- SiMe3Cl adsorbed on α-cristobalite SiO2(101) with 2.4 OSiMe3 and 2.4 OH per nm², coverage 0.61 per nm², intact: CCSD(T)-corrected RPA+rSE//r2SCAN+rVV10 (remark: not checked against measurements; one of several forms of this termination) adsorption energy (negative if bound) -0.38 eV
- low-density amorphous InGaZnO<sub>4</sub> (5.24 g/cm³), O atom (bonded to 2 In and 1 Zn; 3.89 Å from the defect) at an O vacancy holding two H (charge +2; as one H on metal and a hydroxyl; the missing O was bonded to 2 Ga and 1 Zn; nearest metals Ga at 1.8 Å, Zn at 2.0 Å, Ga at 2.7 Å, Zn at 3.1 Å and Zn at 3.6 Å): HSE06 on r2SCAN geometries (remark: such values missed their lab check; a learned potential made the glass) nuclear quadrupole coupling constant C_Q of ¹⁷O 3.95 MHz
- a free-standing (-111) film of 2 cation layers cut from monoclinic (P21/c) HfO2, in-plane lattice relaxed, with areas as cut, bare: r2SCAN+rVV10 (remark: not checked against measurements) lower principal in-plane strain from the bulk's lattice (positive if tensile) -3.26 %, higher principal in-plane strain from the bulk's lattice (positive if tensile) -2.32 %, energy gained by relaxing the in-plane lattice 57.0 meV per cation
- Mo(110), with half a layer of O in threefold hollows (2×1), tricarbonyl(2,3-dimethylbutadiene)ruthenium adsorbed, 1.12 nm² cell: optB88-vdW//r2SCAN+rVV10 (remark: not checked against measurements; includes a rearrangement of the surface) adsorption energy for molecular (undissociated) adsorption, negative if favorable -1.96 eV
- clean (0001) surface of ruthenium, band of the C-C stretch of CH bonded to two C and Ru (mixed with the bend of CH bonded to two C and Ru; the highest in wavenumber of 4 such; 2 modes per cell) at the reacting site after the step aniline → NHPh* + H* (aniline dissociates at a bond to H), 1.0 nm² cell: r2SCAN+rVV10 (remark: the product may have lower forms) avg. bond length (stretching bonds) 1.440 Å, Cartesian interatomic force constant along the bond 25.3 eV/Å², weight of the assigned motion in the band 49 %
- Ge(001)-(2×1):Cl surface, apart from the reacting sites, reaction Si3H8(g) → Si2H5* + SiH3* (dissociative adsorption) at the two atoms of one dimer (bare Ge and bare Ge), 2.56 nm² cell: rev-vdW-DF2//r2SCAN+rVV10 (remark: not checked against measurements) adsorption energy before reaction (negative if bound) -0.81 eV, energy of the product at the best site found, relative to the separated reactants -1.91 eV
- diamond cubic silicon (#227), boron interstitial (B<sub>i</sub>), charge +1: r2SCAN on-site IFC of B (softest axis) 6.5 eV/Å², intermediate principal value of the onsite force-constant tensor Φ<sub>ii</sub> of the boron atom 6.5 eV/Å², on-site IFC of B (stiffest axis) 18.3 eV/Å²
- host O atom near the interface of a-Al<sub>2</sub>O<sub>3</sub> on a-InGa<sub>3</sub>Zn<sub>2</sub>O<sub>8</sub>, 1.6 Å into the amorphous InGa3Zn2O8 from interface 2, total charge +1, reaction: O-H → H on another O, sought towards the channel's middle: HSE06 (remark: one path at one site in one model; the products have a lower arrangement; not checked against measurements) energy of the transition state relative to the final state 0.05 eV, ΔE = E<sub>final</sub> − E<sub>initial</sub> 0.55 eV